Crystal  System  Method  Remark  Log10 of the equilibrium fractional coverage by the intact molecule, ignoring reactions (250 °C)
amorphous SiO2 film surface with an areal OH density of 4.1/nm²  (1-ethyl-1,4-cyclohexadiene)(ethylbenzene)ruthenium adsorbed on a full inhibitor layer of butylphosphonic acid (bound by BuPO3H2 + OH* → PC4H10O3* + H2O; 3.4 per nm²), less one molecule per cell,, cell footprint 1.45 nm², gas pressure set to 10 Pa  transition-state theory on HSE06-D3(BJ)//r²SCAN+rVV10  not checked against measurements; one patch of a glass that a learned potential made; the slab has a lower form; with estimated vibrations  -5.7